DFT results

With PBEsol, we obtain for V(S)[0] (site 2 of 2) in Zn5HgS4Te2 (space group R3) (24-atom host supercell) an average outward relaxation of the first-neighbor shell around the defect of -0.277 angstrom and a largest atomic shift in the host crystal of 1.429 angstrom.
Calculations on V(Ge)[0] (next to 2 Ge, 1 Si and 1 Sn) in ordered Sn0.25Ge0.1875Si0.5625 (space group Pm) (32-atom host supercell) with r2SCAN yield an average outward relaxation of the first-neighbor shell around the defect of -0.471 angstrom and a largest atomic shift in the host crystal of 1.948 angstrom.
Calculations on a neutral Pt-on-In antisite in WPt9In2 (space group P4/mmm) (24-atom cell) with r2SCAN yield an average outward relaxation of the first-neighbor shell around the defect of -0.013 angstrom and a largest atomic shift in the host crystal of 0.057 angstrom.
Calculations on Al(Fe)[0] in Heusler AlFe2Ti (32-atom host supercell) with PBEsol yield an average outward relaxation of the first-neighbor shell around the defect of 0.087 angstrom and a largest atomic shift in the host crystal of 0.097 angstrom.
With PBEsol, we obtain for Ir(Fe)[0] (next to 4 Fe and 4 Ir) in IrFe3 (space group P4/mmm) (32-atom host supercell) an average outward relaxation of the first-neighbor shell around the defect of 0.060 angstrom and a largest atomic shift in the host crystal of 0.083 angstrom.
Calculations on a neutral Ag vacancy in PtAu4Ag (space group Cmmm) (36-atom cell) with r2SCAN yield an average outward relaxation of the first-neighbor shell around the defect of -0.061 angstrom and a largest atomic shift in the host crystal of 0.126 angstrom.
Calculations on V(Hf)[0] (site 2 of 2) in CrMo2HfN4 (space group Pm) (32-atom host supercell) with r2SCAN yield an average outward relaxation of the first-neighbor shell around the defect of 0.037 angstrom and a largest atomic shift in the host crystal of 0.265 angstrom.
With r2SCAN, we obtain for V(Be)[0] in BeSr3N2O (space group P4/mmm) (28-atom host supercell) an average outward relaxation of the first-neighbor shell around the defect of 0.292 angstrom and a largest atomic shift in the host crystal of 0.292 angstrom.
With r2SCAN, we obtain for V(N)[0] (next to 1 Al and 3 Ga) in Al2GaN2P (space group P3m1) (24-atom host supercell) an average outward relaxation of the first-neighbor shell around the defect of -0.123 angstrom and a largest atomic shift in the host crystal of 0.423 angstrom.
With r2SCAN, we obtain for V(Ga)[0] (site 3 of 6) in ordered GaAs0.25Sb0.75 (space group Cm) (32-atom host supercell) an average outward relaxation of the first-neighbor shell around the defect of -0.253 angstrom and a largest atomic shift in the host crystal of 0.324 angstrom.
With r2SCAN, we obtain for V(Ca)[0] in CaK3HP2O8 (space group C2/m) (60-atom host supercell) an average outward relaxation of the first-neighbor shell around the defect of 0.198 angstrom and a largest atomic shift in the host crystal of 0.395 angstrom.
With r2SCAN, we obtain for V(Si)[0] (site 1 of 2) in Ti2WSi2C5 (space group R3m) (40-atom host supercell) an average outward relaxation of the first-neighbor shell around the defect of 0.300 angstrom and a largest atomic shift in the host crystal of 0.331 angstrom.